formula  space group  theory  result  observed
Ag2ZnFe2S5  Cc  r2SCAN  average volume per atom 20.7 Å3/atom  -
potassium azide (KN3)  P4/mmm  r2SCAN  heat of formation -0.17 eV atom⁻¹  KN3 (I4/mcm): formation enthalpy = -1.4 kJ/mol (298 K)